Calculated properties

| compound | space group | method | result |
|---|---|---|---|
| Ni3 Sn1 | R-3m | r2SCAN meta-GGA | density of states within about 0.2 eV of the Fermi level 0.940 states/eV per atom; mean Fermi velocity 2.587 10⁵ m/s; spin polarisation near the Fermi level -56.18 %; largest spin moment on one atom 0.908 μB |
| Al1 Bi2 O6 Ru1 | P4/mmm | r2SCAN meta-GGA | density of states within about 0.2 eV of the Fermi level 0.301 states/eV per atom |
| Al5 Tl2 | C2/m | PW91 | density of states within about 0.2 eV of the Fermi level 0.379 states/eV per atom |
| S2 Se1 Sn2 Te1 | P3m1 | r²SCAN+rVV10 | density of states within about 0.2 eV of the Fermi level 0.209 states/eV per atom |